DFT results

Zr2Ti2CrN5 (I4mm) by r²SCAN (remark: not the ground state) -> magnetic moment 0.27 μB/atom
Zn2PSb2As (Cc) by GGA-PBEsol -> calculated energy band gap 0.00 eV
Zr5Ti2N7 (R-3m) by r²SCAN -> average DOS within approximately ±0.4 eV of the Fermi level 0.349 states/eV per atom
ZrMnP (Pnma), (010) surface, 7.2 Å film by HSE12 -> calculated energy band gap 0.00 eV
VTi3C3N (R3m) by r²SCAN -> a-axis lattice constant 3.013 Å, unit-cell parameter c 29.42 Å
CaSn2Bi2 (Cmcm), (001) face, 4.6 Å film by SG4 (remark: doubtful: it includes the strain energy of another functional's geometry) -> surface energy γ 0.51 J/m^2
Ti4Co7Ge6 (Im-3m), Mo substituting for Ti, 1 in 8 by r²SCAN (remark: doubtful: the cells may be in different spin or electronic states, so their differences needn't come from the stated change) -> a-axis lattice constant 7.641 Å, average distance from the impurity site to the 12 nearest atoms 2.721 Å, relative change in volume per atom 2.002 %
SrTeH6 (C2/m) by DFT-LDA (remark: doubtful) -> electron effective mass m* 0.22 m_e
Cd2ZnWO6 (P21/c), (010) face, 8.2 Å film by HSE -> surface energy γ 0.83 J/m^2
Tl2SeI4 (I4/mmm) by GGA-PBEsol (remark: without LO-TO splitting) -> top zone-centre optical mode 150 cm-1
In3Ga2As4Sb (Cm), (010) face, 6.4 Å film by vdW-DF3-opt2 -> electron affinity (EA) 4.69 eV
Ta4W5 (I4/mmm), V substituting for W (next to 8 W), 1 in 15 by r2SCAN+SOC -> substitutional energy 0.27 eV
Rh2Ni5Al7 (P2/m), neutral Al-on-Ni antisite (site 2 of 3), 28-atom cell by LAK -> average DOS within approximately ±0.4 eV of the Fermi level 0.386 states/eV per atom
LaAs2 (P21/c), (010) face, 13.7 Å film by N12-SX -> calculated energy band gap 0.00 eV
Hf2ZrIrAu2Al3 (Amm2), neutral Zr vacancy, 36-atom cell by r2SCAN+SOC -> average DOS within approximately ±0.4 eV of the Fermi level 0.508 states/eV per atom
TaNb2VC2 (P3m1) by r2SCAN+SOC (remark: doubtful: it includes the strain energy of another functional's geometry) -> formation energy per atom -0.60 eV atom⁻¹
In10N2As5PSb2 (Pm) by GGA-PBEsol -> mean atomic volume 26.3 Å³/atom
Pd4Au5, (100) film, about 8 Å thick ({110} on the underlying cubic axes), with Ag for the outermost Au by r²SCAN -> work function 4.62 eV
Au4InSnSb2 (I4/mmm), (100) face, 8.5 Å film by MS-B86bl -> work function 4.28 eV
Ca2RhAl3 (R-3m), neutral Rh-on-Al antisite, 24-atom cell by rMS-RPBEl -> average DOS within approximately ±0.4 eV of the Fermi level 0.543 states/eV per atom
TiAgIn (P63/mmc) by GGA-PBEsol -> mean atomic volume 18.1 Å³/atom
SrCa3Ir2Au2In8 (Cm) by PET-OMat-S (machine-learned potential) -> K_0 58 GPa
Sc2In3Ga3N8 (Cm), neutral missing N atom (site 1 of 8), 32-atom cell by r²SCAN -> average displacement of first-nearest-neighbor atoms away from the defect site -0.077 Å, greatest distance moved by any host atom 0.163 Å
YSc5N6 (P4/mmm), substitutional Hf impurity at the Sc site (site 2 of 3), 1 in 20 by HSE (remark: doubtful: it includes the strain energy of another functional's geometry) -> substitutional energy -0.27 eV